{"compound": "SnCdAgCuSTe3", "space_group": "P1", "method": "PBEsol", "Γ-point frequency of the computational cell's topmost phonon branch [cm^-1]": 295.4, "energy of mixing ΔE_mix (reference states: Ag2CdSnSTe3 and Cu2CdSnSTe3, both in space group Cm) [meV atom⁻¹]": -2.641}